Computed values

We ran revTPSS on GeSi2 [Imma] ([010] axis strained uniaxially by +0.5%) and found that its calculated smallest direct gap is 0.845 eV.
We ran PBEsol on Sn2Ge9Si [P3m1] and found that its atomic volume is 24.5 Å3/atom.
We ran PBEsol on Cu3CdZn2S6 [P3m1] and found that its formation energy from the elements is -0.44 eV atom⁻¹.
We ran PBEsol on SrMgAuAg [R3m] and found that its lowest q = 0 optical phonon frequency ν_opt (minus sign if imaginary) is 79.44 cm⁻¹, its basal-plane resistivity due to electron-phonon scattering at 300 K is 7.787 uOhm cm, its phonon-limited electrical resistivity ρ_c at 300 K is 18.63 uOhm cm, its electron-phonon coupling parameter is 0.273 and its conduction-electron mean free path at 300 K is 14.21 nm.
When Cs2Ag2TiSe4 [C222] is calculated with r2SCAN, the electron effective mass is 0.87 mₑ.
When Cd3Mg3S2Se4 [P-3m1] is calculated with r2SCAN, the electron effective mass is 0.30 mₑ.
We ran r2SCAN on GaAl2As3 [I-4m2] ([001] axis strained uniaxially by -2%) and found that its atomic volume is 22.7 Å3/atom.
We ran HSE06 on Ti4AlAsN2 [P-6m2] and found that its calculated energy gap is 0.00 eV.
We ran r2SCAN on SrAg5 [F-43m] (using the LaAg5 cell parameters) and found that its DOS within ~0.2 eV of E_F is 0.472 states/eV per atom, its free-carrier plasma energy averaged over all directions is 4.897 eV and its (ρλ)_avg over directions is 15.75 10⁻¹⁶ Ω m².
When MoNb6In [Pm-3] is calculated with SevenNet-0 (machine-learned potential), the modulus of rigidity (Hill average) is 48.65 GPa, the Hill Young's modulus E_H is 132.4 GPa, the elastic stiffness c11 is 250.7 GPa, the elastic stiffness c12 is 112.3 GPa, the elastic stiffness c44 is 38.30 GPa and the ν_H is 0.361.
We ran PET-OMat-S (machine-learned potential) on MnAl5 [P-62m] ((0001)-plane biaxial strain: +1.5%) and found that its strain energy E_s is 3.470 meV atom⁻¹ and its average in-plane normal stress (+ tensile, − compressive) is 2.632 GPa.
When VZr2S6 [P-31m] is calculated with HSE06+D3(BJ), the max. atomic spin moment m_s is 1.062 Bohr magnetons.
When ZrAuIn [P63mc] is calculated with HSE12s, the lowest q = 0 optical phonon frequency ν_opt (minus sign if imaginary) is 67.70 cm⁻¹.
When La2Ag3Cu [Cm] is calculated with r2SCAN+SOC, the atomic volume is 23.3 Å3/atom.
We ran PET-OMat-S (machine-learned potential) on FeGe3Se2Te2 [Cm] (remark: not the ground state; without LO-TO splitting) and found that its top zone-centre optical mode is 181 cm⁻¹.
We ran r2SCAN+D3(BJ) on AgCuIn2Te4 [I-42m] ((001)-plane biaxial strain: -1%) and found that its calculated energy gap is 0.29 eV.